First-principles data

crystal, symmetry, functional, ΔE_mix vs. C2 Ga5N3As2 and C2 Al5N3As2 [meV per atom]
Al4GaN3As2, P1, DFT-r2SCAN, 17.21